compound, symmetry, system, functional, remark, result
"methylated a-SiO2 slab modeling SiOCH, bearing 2.8 Si-CH3 groups and 1.4 OH groups per nm²", -, "reaction [C2H3O2]* + Ru(dmbd)(CO)3 → [C2H3O2]Ru(dmbd)(CO)2* + CO (Ru(dmbd)(CO)3 = tricarbonyl(2,3-dimethylbutadiene)ruthenium) at a full inhibitor layer of acetic acid (bound by AcOH + OH* → C2H3O2* + H2O; 0.7 per nm²), in-plane cell area 1.45 nm², pressure of the gas 10 Pa", transition-state theory on ωB97M-V//r²SCAN+rVV10, "not checked against measurements; from a constrained structure, not a true saddle; one patch of a glass that a learned potential made; the slab may have a lower form; with estimated vibrations", "log10 of the net rate per site in s⁻¹, ignoring competing reactions (150 °C) -17.3; log10 of the net rate per site in s⁻¹, ignoring competing reactions (250 °C) -14.5; log10 of the net rate per site in s⁻¹, ignoring competing reactions (350 °C) -12.6"
W at the Ru(0001)/Ta-terminated WC-type TaN(0001) coincidence interface, -, "substituting on the most compressed Ru site, one solute atom per 1.01 nm², matched at 16:13 surface cells, rotated by 13.9°, TaN strained by 2.2% and 2.2%", DFT-r2SCAN, "not checked against measurements; an idealized interface, with no sites tried inside the TaN", segregation energy from a substitutional site in bulk Ru (negative if bound) 0.14 eV
reaction Ir(cyclo[C(CHCH3)CHCHCHCH])* → Ir* + cyclo[C(CHCH3)CHCHCHCH]* on Ir(111) precovered with 5.8 O per nm², -, surface cell area 1.03 nm², rev-vdW-DF2, this method puts whole depositions too far uphill, reaction energy (each species adsorbed separately) -0.33 eV
bare (111) face of copper, -, "reaction SiH3(NSi2H6) → SiH2(NSi2H6)* + H*, 0.88 nm² supercell", r²SCAN+rVV10, not checked against measurements, "reaction energy (from the separated reactants to the adsorbed products, with the surface annealed) -1.83 eV"
scission of the Si-N bond of Si(NH2)2F-NHSiH3 (a Si3N4 model cluster) by HF2⁻ in aqueous solution, -, "associative pathway, 2 additional explicit waters, etchant concentration 1 mol/L", r²SCAN-D4/SMD//B3LYP-D4, "this method missed its lab check; in ωB97M-V/SMD it lies below a neighboring minimum, so is no barrier from that side", "Gibbs energy of the fourth transition state relative to the separated reactants (H transfer, 25 °C) -5.0 kJ/mol"
amorphous form of InGaZnO4, -, "O atom (bonded to 1 In, 1 Ga and 1 Zn; 3.37 Å from the defect) at interstitial H (charge +1; as a hydroxyl; nearest metals In at 2.3 Å, Ga at 2.4 Å, In at 2.5 Å, Ga at 2.6 Å and Ga at 2.9 Å)", HSE06 on r²SCAN geometries, such values missed their lab check; a learned potential made the glass, quadrupole coupling C_Q of ¹⁷O -3.18 MHz
amorphous SiN:H containing 20 at.% hydrogen (modeled as Si44N62H26), -, "one CH4 molecule, at rest in the deepest energy well of a single cell, centered 2.1 Å from the closest atom of the undisturbed matrix, with a closest H–H contact of 1.76 Å", r²SCAN+rVV10, the glass is a bond-switching model, harmonic wavenumber of the guest with the glass held still (7th highest mode) 1330 cm-1; harmonic wavenumber of the guest with the glass held still (8th highest mode) 1320 cm-1; harmonic wavenumber of the guest with the glass held still (9th highest mode) 1300 cm-1; harmonic wavenumber of the guest with the glass held still (10th highest mode) 440 cm-1; harmonic wavenumber of the guest with the glass held still (11th highest mode) 320 cm-1; harmonic wavenumber of the guest with the glass held still (12th highest mode) 280 cm-1
bare Ru(0001), -, "Al atom (bonded to 3 N, and to 3 Ru of the surface) of intact adsorbed Al(NMe2)3, coverage 0.99 per nm²", RPBE ΔSCF on r²SCAN+rVV10 geometries, not checked against measurements, "core-level Al 2p3/2 binding-energy shift (relative to Al bonded to 3 N in gaseous Al(NMe2)3, after adding the adsorbate-free surface's work function) -0.37 eV"
AuAl2, Fm-3m, stoichiometric crystal, RPBE + transition-state theory with r²SCAN vibrations, the same calculation in r2SCAN missed its lab check on diffusion in compounds; a lower path may exist, Arrhenius activation energy at 300 °C of the net-transport (not tracer) diffusivity of Au 2.43 eV; log10 of the net-transport (not tracer) diffusivity of Au in cm²/s at 100 °C -34.2; log10 of the net-transport (not tracer) diffusivity of Au in cm²/s at 300 °C -22.7; log10 of the net-transport (not tracer) diffusivity of Au in cm²/s at 400 °C -19.6
the gas-phase abstraction ZrCl4 + CH3 → ZrCl3 + CH3Cl, -, -, ωB97X-D3(BJ), -, Zr-Cl distance (reacting bond in the first reactant) 2.31 Å; Zr-Cl Mayer bond order (reacting bond in the first reactant) 1.12; Hirshfeld charge on the Zr in the first reactant 0.63 e
"HfO2(-111) (monoclinic, chlorinated surface, 9.2 Cl/nm²)", -, "reaction Hf* + 4 Cl* + pyridine(g) → Hf vacancy + HfCl4(py)(g) (py = pyridine) at a top Hf atom (originally bonded to 4 O and 3 Cl), 1.31 nm² surface cell", r²SCAN+rVV10, not checked against measurements; includes the strain of a crowded layer; may include a rearrangement of the surface, overall reaction energy per atom removed 0.47 eV
BBr3 adsorbed on W(110), -, -, r²SCAN+rVV10//rev-vdW-DF2, "the same calculation in rev-vdW-DF2 missed its lab check on binding energies; some starts fell apart, so it may be short-lived", harmonic free energy of adsorption at 10 Pa (200 °C) 0.31 eV; harmonic free energy of adsorption at 10 Pa (300 °C) 0.57 eV; harmonic free energy of adsorption at 10 Pa (400 °C) 0.81 eV
Mn substituting for Hf in free-standing monolayer 1T-HfS2, -, -, r²SCAN+rVV10 + spin-orbit coupling, such values missed their lab check, transition level above valence band (+2/0) -0.61 eV; transition level below conduction band (+2/0) 2.17 eV; transition level relative to the vacuum level (+2/0) -7.25 eV
prereaction complex for the addition VOCl3(g) + BH3(g) → VH(BH2O)Cl3(g), -, singlet state, ωB97X-D3(BJ), -, Cl-B Mayer bond order (additional bond between the two reactants) 1.12; total Hirshfeld charge on the first reactant's atoms 0.01 e
"In-Ga-Zn oxide (amorphous, 4:2:3 metal atomic ratio)", -, "In atom (neighbours O at 2.15, 2.16, 2.16, 2.28 and 2.35 Å; H at 1.93 Å; nearest metal Ga at 3.14 Å; 1.93 Å from the defect) at an O vacancy holding two H (charge +2; as one H on metal and a hydroxyl; the missing O was bonded to 4 In; nearest metals In at 2.1 Å, In at 2.3 Å, In at 2.6 Å, In at 2.6 Å and In at 3.3 Å)", r²SCAN ΔSCF, "not checked against measurements; a learned potential made the glass; without the cell's charged background, about 0.2 eV higher per unit of positive charge", core-level In 3d binding-energy shift (relative to its element's mean in the defect-free film) 0.20 eV
t-zirconium(IV) oxide, -, Pd substituting for Zr, r²SCAN with HSE06 band edges, such peaks were too low in GaN, emission peak if radiative (electron capture at charge 0) 1.63 eV
monoclinic P21/c Hf0.5Zr0.5O2 co-doped with Y (6.25%) and Ta (6.25%) on the cation sublattice, -, "Hf14Zr14Y2Ta2O64 SQS supercell, one configuration, matched to the polar phase's (001) plane at -2% biaxial strain, own lowest-energy orientation", r²SCAN+rVV10, -, effective coordination number of Y 6.7; mean bond length of Y 2.225 Å; effective coordination number of Hf 6.6; mean bond length of Hf 2.109 Å; effective coordination number of Zr 6.6; mean bond length of Zr 2.122 Å
tantalum on the Sc sublattice at the Σ5 (210)[001] symmetric tilt grain boundary in L1₂-ordered Al3Sc, -, 2.68 solute atoms/nm², PBEsol + Landauer transport, the same calculation in r2SCAN missed its lab check on pure metals' clean boundaries; may not be converged, specific resistance added to the clean boundary's 0.49 fΩ m²; specific resistance 1.97 fΩ m²; mean electron reflection probability 53.3 %; Landauer conductance per area 0.2704 ×10¹⁵ S/m²
gas-phase reaction SnCl3(NSi2H6) → SnCl3 + NSi2H6, -, NSi2H6: disilylamido, ωB97M-V//PBE0-D3(BJ), not checked against measurements, bond dissociation enthalpy at 298 K 325.3 kJ/mol; Gibbs energy of reaction at 298 K and 1 bar 267 kJ/mol; Gibbs energy of reaction at 500 K and 1 bar 227 kJ/mol; Gibbs energy of reaction at 700 K and 1 bar 188 kJ/mol
ZrAu3, Pmmn, a < b setting, r²SCAN + spin-orbit coupling, not checked against measurements, ballistic conductance per area (across the (001) plane) 0.372 ×10¹⁵ S/m²; ballistic conductance per area (across the (100) plane) 0.426 ×10¹⁵ S/m²; ballistic conductance per area (across the (010) plane) 0.632 ×10¹⁵ S/m²; ballistic conductance per area (across the (110) plane) 0.503 ×10¹⁵ S/m²; ballistic conductance per area (across the (101) plane) 0.431 ×10¹⁵ S/m²; ballistic conductance per area (across the (011) plane) 0.515 ×10¹⁵ S/m²
Ge4Se3S, P-1, "Cl substituting for Se, ordered alloy phase, Wyckoff 2i, CN = 3 (Ge), d_avg = 2.56 Å, growth giving the lowest defect E_f, element-referenced chemical potentials Cl: -1.44 eV, Se: -0.48 eV", r²SCAN+rVV10 with HSE06 band edges, not checked against measurements, formation energy with Fermi level at valence band top (charge +1) 0.07 eV; formation energy with Fermi level at valence band top (charge -1) 2.56 eV; formation energy with Fermi level in mid gap 0.80 eV
gas-phase reaction Zn(dmap)2 + H2O → Zn(OH)(dmap) + Hdmap, -, dmap: 1-dimethylamino-2-propoxo, transition-state theory on CCSD(T)//PBE0-D3(BJ), not checked against measurements; the saddle lies below the separated products; the reactants first form a complex; the barrier from the reactants' complex may be much higher, log10 of the rate per molecule in s⁻¹ under 100 Pa of the co-reactant (200 °C) 3.1; log10 of the rate per molecule in s⁻¹ under 100 Pa of the co-reactant (300 °C) 4.3; log10 of the rate per molecule in s⁻¹ under 100 Pa of the co-reactant (400 °C) 4.3
reaction Rh(MeCp)(chd)(g) + 5/4 HCHO(g) → Rh(s) + 2 C6H6(g) + 5/4 CO(g) + 11/4 H2(g), -, "chd: 1,3-cyclohexadiene", rev-vdW-DF2, "this method missed its lab check, putting depositions too far uphill", electronic reaction energy 0.16 eV; reaction free energy with each gas at 1 bar (200 °C) -2.67 eV; reaction free energy with each gas at 1 bar (300 °C) -3.14 eV; reaction free energy with each gas at 1 bar (400 °C) -3.62 eV
the aqueous cleavage of the Ge-O bond of GeCl3-OGeH3 (a cluster model of GeO2) by HF, -, "3 further explicit waters, etchant at 1 mol/L, associative path", ωB97M-V/SMD//B3LYP-D4, this method missed its lab check, electronic energy of the reactant complex relative to the separated reactants -19.6 kJ/mol; electronic energy of the first transition state relative to the separated reactants (Ge-F forms and 2 H transfers) -16.8 kJ/mol; electronic energy of the first intermediate relative to the separated reactants (adduct) -44.3 kJ/mol; electronic energy of the second transition state relative to the separated reactants (Ge-O forms and H transfer) -26.5 kJ/mol; electronic energy of the second intermediate relative to the separated reactants (adduct) -66.9 kJ/mol; electronic energy of the third transition state relative to the separated reactants (Ge-O breaks and H transfer) -22.6 kJ/mol